Calculated properties

r2SCAN + T-matrix and Boltzmann transport run on zinc-blende AlAs in F-43m, Fe on Al's site, neutral, 5 unpaired electrons (remark: this method missed its lab check; leaves out scattering by the defect's spin or reorientation) finished: lattice thermal conductivity at 300 K (1e17 defects/cm³) = 100 W/(m K), lattice thermal conductivity at 300 K (1e18 defects/cm³) = 99.2 W/(m K), lattice thermal conductivity at 300 K (1e19 defects/cm³) = 89.6 W/(m K), lattice thermal conductivity at 300 K (1e20 defects/cm³) = 54.6 W/(m K), lattice thermal conductivity at 300 K (1e21 defects/cm³) = 22.1 W/(m K)
ωB97M-V/SMD//B3LYP-D4 with 12 explicit outer waters run on the aqueous equilibrium [Ce(H2O)8]³⁺ + H2PO4⁻ ⇌ [Ce(H2PO4)(H2O)7]²⁺ + H2O, ligand, in any protonation state: phosphate (remark: this method missed its lab check; the method's mean absolute error on like measurements is 1.8 log units) finished: log10 of the binding constant at 25 °C = 1.8, standard Gibbs energy of reaction at 25 °C = -10.3 kJ/mol
r2SCAN on r2SCAN+rVV10 geometries run on phosphosilicate glass (P/Si molar ratio 0.125, simulated as Si32P4O74), reaction P-O + H2O → P-OH + H-O of one molecule with one P-O bond, at a representative 1.54 Å P–O bond, attacked P coordinated by 4 O, leaving O by 1 P and 1 Si, P–O–Si angle 157° (remark: barely checked against measurements; the glass is a bond-switching model; other bonds change too; probably about 0.2 eV too low, to judge by coupled cluster on molecules; the highest of 2 saddles; the H passes by way of another atom; includes the molecule's move from another atom, where it may react more easily; a higher saddle may lie on the way) finished: activation barrier (from the molecule's lowest state beside the bond) = 1.04 eV
B3LYP-D4/C-PCM run on the second intermediate in the aqueous cleavage of the B-O bond of BF2-OSi(OH)3 (a cluster model of borosilicate glass) by water, 3 further explicit waters, in pure water, associative path; at this point: adduct finished: B-O distance (bond to the leaving group) = 1.558 Å